Q: What does DFT-r2SCAN give for a (100)-oriented surface of Ta-Nb-Mn compound TaNb2Mn3 (P4/mmm, no. 123) (outermost layer a half layer of Mn, subsurface TaNb2)?
A: The average surface stress (fxx + fyy)/2 (positive in tension) is 2.8 N/m.

Task: estimate the DFT-r2SCAN result for the (111) surface of La2NiRuO6 (P21/c) (ending in 4 O over O).
Answer: average surface stress (fxx + fyy)/2 (positive in tension) 1.2 N/m

Task: estimate the DFT-r2SCAN result for the (010) surface of LaAsS3 (Pna21) (ending in S over 2 S).
Answer: average surface stress (fxx + fyy)/2 (positive in tension) 0.4 N/m

Q: What does DFT-r2SCAN give for the (103) surface of Ba2LuO4 (I4/mmm) (ending in half a plane of O over Ba)?
A: The average surface stress (fxx + fyy)/2 (positive in tension) is 0.1 N/m.